First-principles data

- rock-salt MgO, substitutional Ni impurity at the Mg site, neutral defect with 2 unpaired electrons: PBEsol (partly with r2SCAN force constants) + T-matrix (remark: not checked against measurements; leaves out scattering by the defect's spin or reorientation) resonance frequency for phonon scattering 5.9 THz
- zinc-blende InP (F-43m), Au on In's site, charge -2: r2SCAN + T-matrix (remark: not checked against measurements; the defect's scattering is probably a little low; a weak resonance can come from the cell's size) resonance frequency for phonon scattering 1.2 THz
- zinc-blende AlAs (F-43m), interstitial Si, q = +2: PBEsol (partly with r2SCAN force constants) + T-matrix (remark: not checked against measurements; the defect's scattering is probably a little low; a weak resonance can come from the cell's size) resonance frequency for phonon scattering 1.7 THz
- zinc-blende GaAs, interstitial Si, q = +2: HSE06 (partly with r2SCAN force constants) + T-matrix (remark: not checked against measurements; the defect's scattering is probably a little low; a weak resonance can come from the cell's size; from a small supercell, whose images affect the defect strongly) resonance frequency for phonon scattering 3.8 THz
- beta-Si3N4 (P63/m), vacancy on Si's site, charge -4: PBEsol (partly with r2SCAN force constants) + T-matrix (remark: not checked against measurements; the defect's scattering is probably a little low; a weak resonance can come from the cell's size; this method makes the pure crystal's conductivity far too high; a lower structure may have been missed; this charge state may not be the stable one) resonance frequency for phonon scattering 4.7 THz
- 4H-SiC, substitutional Mg impurity at the C site, magnesium shifted off the quasicubic carbon position in the 4H phase, relaxed geometry, net charge +2, 2 unpaired electrons: PBEsol (partly with r2SCAN force constants) + T-matrix (remark: not checked against measurements; the defect's scattering is probably a little low; a weak resonance can come from the cell's size; leaves out scattering by the defect's spin or reorientation; from a small supercell, whose images affect the defect strongly) resonance frequency for phonon scattering 3.0 THz
- Si-I, substitutional Co impurity, electrically neutral, paramagnetic with 1 unpaired e⁻: PBEsol (partly with r2SCAN force constants) + T-matrix (remark: not checked against measurements; leaves out scattering by the defect's spin or reorientation; rough, as its electronic state depends on the k-points) resonance frequency for phonon scattering 1.7 THz
- zinc-blende Ge0.5Si0.5, substitutional Pd impurity at the Si site, ordered model, charge q = 0: r2SCAN + T-matrix (remark: not checked against measurements; rough, as its electronic state depends on the k-points; the real, disordered material conducts heat much less well; rough, as an atom is too loosely held to be harmonic) resonance frequency for phonon scattering 0.37 THz
- β-Ga2O3 (C2/m), substitutional Y impurity at the Ga site, uncharged, at the octahedral gallium position: PBEsol (partly with r2SCAN force constants) + T-matrix (remark: not checked against measurements) resonance frequency for phonon scattering 2.2 THz
- wurtzite AlN (P63mc), N vacancy, q = +1: PBEsol (partly with r2SCAN force constants) + T-matrix (remark: not checked against measurements; the defect's scattering is probably a little low; a weak resonance can come from the cell's size; a lower structure may have been missed; this charge state may not be the stable one) resonance frequency for phonon scattering 5.0 THz
- C (Fd-3m), interstitial Fe, -1 charge state with 1 unpaired e⁻: HSE06 (partly with r2SCAN force constants) + T-matrix (remark: not checked against measurements; leaves out scattering by the defect's spin or reorientation; rough, as its spin state depends on the k-points) resonance frequency for phonon scattering 4.1 THz
- cubic BP, substitutional Mo impurity at the B site, q = +1, 2 unpaired spins: PBEsol (partly with r2SCAN force constants) + T-matrix (remark: not checked against measurements; leaves out scattering by the defect's spin or reorientation; from a small supercell, whose images affect the defect strongly) resonance frequency for phonon scattering 2.8 THz